formula; symmetry; case; method; E_vac − E_VBM [eV]; experimental value
SZn(001) surface; P4₂/mnm, No. 136; film thickness 3.8 Å; DFT (PBEsol); 6.48; SZn (phase not stated): ionisation energy = 7.5 eV (photothreshold)